DFT results

Cu₂Au₂Zn (C2/m)
functional: r2SCAN
ε″ (interband, 0.5 eV): 49
ε″ (interband, 0.75 eV): 31
ε″ (interband, 1 eV): 12
ε″ (interband, 1.25 eV): 5.7
ε″ (interband, 1.5 eV): 3.9
ε″ (interband, 2 eV): 3.6

La₃NiIr₂Zn₃ (P6̄2m)
functional: r2SCAN
ε″ (interband, 0.5 eV): 79
ε″ (interband, 0.75 eV): 42
ε″ (interband, 1 eV): 38
ε″ (interband, 1.25 eV): 37
ε″ (interband, 1.5 eV): 25
ε″ (interband, 2 eV): 25

ScNbS₄ (C2/m)
functional: r²SCAN+rVV10
ε″ (interband, 3 eV): 6.1
ε″ (interband, 5 eV): 9.0

CaLaNi₄Sn₂ (P6̄m2)
functional: r2SCAN
ε″ (interband, 0.5 eV): 33
ε″ (interband, 0.75 eV): 29
ε″ (interband, 1 eV): 13
ε″ (interband, 1.25 eV): 12
ε″ (interband, 1.5 eV): 14
ε″ (interband, 2 eV): 11

Mg₂In₃Sn₂ (P1̄)
functional: r2SCAN
ε″ (interband, 0.5 eV): 170
ε″ (interband, 0.75 eV): 122
ε″ (interband, 1 eV): 83
ε″ (interband, 1.25 eV): 63
ε″ (interband, 1.5 eV): 43
ε″ (interband, 2 eV): 23

Y5Si3H (P63/mcm)
functional: r2SCAN
ε″ (interband, 3 eV): 10
ε″ (interband, 5 eV): 8.9

MnIrO₄ (Cmmm)
functional: r²SCAN+U
ε″ (interband, 0.5 eV): 15
ε″ (interband, 0.75 eV): 9.1
ε″ (interband, 1 eV): 8.3
ε″ (interband, 1.25 eV): 8.1
ε″ (interband, 1.5 eV): 6.1
ε″ (interband, 2 eV): 8.1

RhPtBi₂ (P3̄m1)
functional: r2SCAN
ε″ (interband, 3 eV): 13
ε″ (interband, 5 eV): 6.6

SrLaAgGe (F4̄3m)
functional: r2SCAN
ε″ (interband, 0.5 eV): 48
ε″ (interband, 0.75 eV): 22
ε″ (interband, 1 eV): 14
ε″ (interband, 1.25 eV): 13
ε″ (interband, 1.5 eV): 25
ε″ (interband, 2 eV): 20

V₂FeCoIr₂Al₂ (P4̄m2)
functional: r2SCAN
ε″ (interband, 3 eV): 23
ε″ (interband, 5 eV): 10

Ba₅GeBr₅ (C2/m)
functional: r²SCAN+rVV10
ε″ (interband, 3 eV): 2.3
ε″ (interband, 5 eV): 2.4

Pt₂RhTe₆ (P3̄1m)
functional: r²SCAN+rVV10
ε″ (interband, 0.5 eV): 13
ε″ (interband, 0.75 eV): 32
ε″ (interband, 1 eV): 37
ε″ (interband, 1.25 eV): 32
ε″ (interband, 1.5 eV): 31
ε″ (interband, 2 eV): 26

La₅Ni₂Al₃ (Cmcm)
functional: r2SCAN
ε″ (interband, 0.5 eV): 81
ε″ (interband, 0.75 eV): 49
ε″ (interband, 1 eV): 40
ε″ (interband, 1.25 eV): 32
ε″ (interband, 1.5 eV): 27
ε″ (interband, 2 eV): 22

BaRuIn₃ (Pm3̄m)
functional: r2SCAN
ε″ (interband, 3 eV): 16
ε″ (interband, 5 eV): 5.4

HfPdSn (P6₃mc)
functional: r2SCAN
ε″ (interband, 3 eV): 17
ε″ (interband, 5 eV): 11

SrPdAgAs₂ (P4/nmm)
functional: r2SCAN
ε″ (interband, 0.5 eV): 47
ε″ (interband, 0.75 eV): 31
ε″ (interband, 1 eV): 36
ε″ (interband, 1.25 eV): 25
ε″ (interband, 1.5 eV): 17
ε″ (interband, 2 eV): 6.6

PdAg₆Au₂ (C2/m)
functional: r2SCAN
ε″ (interband, 3 eV): 4.8
ε″ (interband, 5 eV): 3.7

Ca₂Pt₃As (R3̄m)
functional: r2SCAN
ε″ (interband, 0.5 eV): 103
ε″ (interband, 0.75 eV): 69
ε″ (interband, 1 eV): 44
ε″ (interband, 1.25 eV): 23
ε″ (interband, 1.5 eV): 15
ε″ (interband, 2 eV): 12

TiNbGe (P6̄2m)
functional: r2SCAN
ε″ (interband, 3 eV): 14
ε″ (interband, 5 eV): 9.7

SrGa₂As₂ (R3̄m)
functional: r²SCAN+rVV10
ε″ (interband, 0.5 eV): 1.3
ε″ (interband, 0.75 eV): 1.2
ε″ (interband, 1 eV): 1.3
ε″ (interband, 1.25 eV): 1.5
ε″ (interband, 1.5 eV): 1.8
ε″ (interband, 2 eV): 4.0

bcc Fe (Im-3m)
functional: r2SCAN
ε″ (interband, 3 eV): 14
ε″ (interband, 5 eV): 5.8

Y₄NiIr₃ (Pmmm)
functional: r2SCAN
ε″ (interband, 0.5 eV): 90
ε″ (interband, 0.75 eV): 55
ε″ (interband, 1 eV): 35
ε″ (interband, 1.25 eV): 24
ε″ (interband, 1.5 eV): 17
ε″ (interband, 2 eV): 9.9

Y₄MgGa₁₂ (Im3̄m)
functional: r2SCAN
ε″ (interband, 0.5 eV): 119
ε″ (interband, 0.75 eV): 64
ε″ (interband, 1 eV): 51
ε″ (interband, 1.25 eV): 50
ε″ (interband, 1.5 eV): 37
ε″ (interband, 2 eV): 34

NdScGe (I4/mmm)
functional: r2SCAN
ε″ (interband, 0.5 eV): 19
ε″ (interband, 0.75 eV): 15
ε″ (interband, 1 eV): 16
ε″ (interband, 1.25 eV): 16
ε″ (interband, 1.5 eV): 18
ε″ (interband, 2 eV): 19